Simulation summary

We ran r2SCAN+rVV10 on TaTe3 (space group No. 11) and found that its enthalpy of formation is -0.33 eV per atom.

When La5Y2In4 (space group No. 10) is calculated with r²SCAN, the enthalpy of formation is -0.44 eV per atom.

We ran r2SCAN+rVV10 on Cs3GaAs2 (space group No. 14) and found that its enthalpy of formation is -0.66 eV per atom.

We ran r²SCAN on Hf4VIn3 (space group No. 123) and found that its enthalpy of formation is -0.17 eV per atom.

When KMnH2BP2O9 (space group No. 14) is calculated with r2SCAN+U, the enthalpy of formation is -2.29 eV per atom.

We ran r²SCAN on Ca3Au3Zn8 (space group No. 71) and found that its enthalpy of formation is -0.41 eV per atom.

When Na3HgAs (space group No. 11) is calculated with r2SCAN+rVV10, the enthalpy of formation is -0.39 eV per atom.

When C17H15BrF3NO3 (space group No. 4) is calculated with r2SCAN+rVV10, the enthalpy of formation is -0.28 eV per atom.

When Ti2MnIr2ZnAl2 (space group P-4m2) is calculated with r²SCAN, the enthalpy of formation is -0.75 eV per atom.

We ran r²SCAN on TiCuIn (space group No. 194) and found that its enthalpy of formation is -0.15 eV per atom.

We ran r2SCAN+rVV10 on Rb3Pb2PuS6 (space group No. 12) and found that its enthalpy of formation is -1.25 eV per atom.

We ran r²SCAN on ScZrRh6 (space group No. 194) and found that its enthalpy of formation is -0.66 eV per atom.